* Ba2TaN3 (space group Cmcm): r²SCAN 5p orbital population per Ba atom (occupied states) 5.9, band center ε_5p − E_VBM of occupied Ba states -12.15 eV, 5d orbital population per Ta atom (occupied states) 3.1, band center ε_5d − E_VBM of occupied Ta states -2.77 eV, 2p orbital population per N atom (occupied states) 4.4, band center ε_2p − E_VBM of occupied N states -1.70 eV
* La₄Si₄I₃ (space group No. 12): r²SCAN+rVV10 (remark: metallic, and in good metals electrons carry most of the heat) ratio of bulk to shear moduli (K/G) 1.88, longitudinal elastic wave velocity (vl) 3.88 km s⁻¹, S-wave velocity VS 2.16 km s⁻¹, mean sound speed 2.41 km s⁻¹, Debye temperature TD 232 K, minimal lattice thermal conductivity (k_min) 0.48 W/m·K
* Cs₂BeSe₂ (space group No. 65): r²SCAN+rVV10 conduction-band effective mass along a 0.45 m_0, electron effective mass along the c axis 0.52 m_0, electron effective mass along b 0.90 m_0
* Y₃IrSi₂ (space group No. 62), 193Ir Mössbauer resonance: r²SCAN Ir Mössbauer isomer shift with respect to iridium metal 1.31 mm/s
* Bi3(Se2O5)(SeO3)3F (space group P21): r²SCAN elastic constant C11 69.0 GPa, elastic constant C12 19.2 GPa, elastic constant C13 20.6 GPa, elastic constant C22 56.7 GPa, elastic constant C23 15.5 GPa, elastic constant C33 45.5 GPa
* Sr₂GaMoO₆ (space group No. 14): r²SCAN+U electron effective mass along b 1.1 m_0, conduction-band effective mass along a 1.3 m_0, conduction-band effective mass normal to the (001) plane 16 m_0
* Pd₁₄AuIn (space group No. 38): r²SCAN 4d orbital population per Pd atom (occupied states) 9.3, centre of gravity of the occupied Pd 4d states with respect to the Fermi energy -2.44 eV, 5d orbital population per Au atom (occupied states) 9.7, centre of gravity of the occupied Au 5d states with respect to the Fermi energy -4.39 eV, 5s orbital population per In atom (occupied states) 1.1, centre of gravity of the occupied In 5s states with respect to the Fermi energy -6.53 eV
* Er₂Ni₂In (space group No. 127): r²SCAN enthalpy of formation -0.6 eV atom⁻¹
* Pd₁₂Cu₃Au (space group No. 123): r²SCAN (remark: metallic, and in good metals electrons carry most of the heat) ratio of bulk to shear moduli (K/G) 3.57, longitudinal elastic wave velocity (vl) 4.54 km s⁻¹, S-wave velocity VS 2.05 km s⁻¹, mean sound speed 2.31 km s⁻¹, Debye temperature TD 282 K, minimal lattice thermal conductivity (k_min) 0.81 W/m·K
* ordered W₀.₅Mo₀.₅ (space group No. 8): r²SCAN average volume per atom 16 Å^3/atom
* K₂LiSbBr₆ (space group No. 148): r²SCAN+rVV10 3p orbital population per K atom (occupied states) 6.0, band center ε_3p − E_VBM of occupied K states -12.70 eV, 5s orbital population per Sb atom (occupied states) 2.0, band center ε_5s − E_VBM of occupied Sb states -7.46 eV, 5p orbital population per Sb atom (occupied states) 2.1, 4p orbital population per Br atom (occupied states) 5.5
* Tl₂YInCl₆ (space group No. 146): r²SCAN+rVV10 shifted to the HSE06 gap absorption threshold for vertical transitions at α = 1 μm⁻¹ 3.62 eV, calculated onset–gap separation (E_onset − E_gap) 0.10 eV, absorption threshold for vertical transitions at α = 10 μm⁻¹ 3.91 eV, α_direct at λ = 589 nm 0.00 per μm, ideal solar cell efficiency for a 0.5 μm thick absorber with direct absorption only 0.8 %